{"formula": "monoclinic ErO2H2Cl", "sg": "#11", "xc": "r2SCAN+rVV10", "in-plane effective electron mass m*_e,∥ [m₀]": 1.1, "density of states effective mass for electrons [m₀]": 1.0, "effective density of states in the conduction band at 300 K [per cm³]": 2.6e+19, "ΔE to next CB [eV]": 0.75, "effective mass (holes) [m₀]": 1.5, "in-plane hole mass [m₀]": 1.2}